Calculated properties

Experiment gives AlN (wurtzite, P63mc) at ambient pressure a band gap of 6.2 eV (298 K). We ran PW91 on AlN (P-6m2) (at 3 GPa) and found that its computed band gap is 0.2 eV. In the lab, BaTiO3 (P4mm) shows a band gap of 3.3 eV (n-type). When tetragonal perovskite barium titanium oxide (uniaxial strain ε = +1% along [100]) is calculated with HSE, the computed band gap is 3.3 eV. When rhombohedral Ag₂ZrWO₆ (#148) is calculated with LDA+U, the computed band gap is 1.3 eV. We ran HSE06@PBE on tetragonal ordered Ge₀.₅Si₂.₅N₄ (#82) ((100) in-plane biaxial strain of +0.75%) and found that its computed band gap is 5.0 eV. We ran DFT-LDA on tetragonal YScGaN₃ (#107) and found that its computed band gap is 0.6 eV. We ran DFT-LDA on AlBNP (P3m1) and found that its computed band gap is 1.3 eV. When rhombohedral PbSnSeTe (#160) ((0001) in-plane biaxial strain of -2.4%) is calculated with HSE, the computed band gap is 0.0 eV. When CaS (Fm-3m) is measured, the band gap is 4.41 eV. We ran GGA-PBEsol on rock-salt calcium sulphide (#225) and found that its computed band gap is 2.2 eV.